With DFT-HSE06, we obtain for cobalt atom replacing sulfur in a free-standing 2H-MoS2 monolayer (remark: a hybrid suits the metal reservoir poorly; a lower bound, as the guest's own compounds aren't counted; not checked against measurements) a formation energy of the neutral defect (Mo-rich, Co from hcp Co) of 1.85 eV and a formation energy of the neutral defect (S-rich, Co from hcp Co) of 3.31 eV.
With r²SCAN+rVV10, we obtain for interstitial vanadium inside the layer in free-standing monolayer 2H-WSe2 (remark: the same atoms are lower as another defect; not checked against measurements) an E_form (neutral, bcc V reference) of 3.32 eV.
Calculations on bismuth atom replacing sulfur in a free-standing 2H-WS2 monolayer with DFT-HSE06 (remark: a lower bound, as the guest's own compounds aren't counted; not checked against measurements) yield a W-rich formation energy for charge state q = 0, with bismuth supplied from solid Bi of 1.68 eV and a S-rich formation energy for charge state q = 0, with bismuth supplied from solid Bi of 3.05 eV.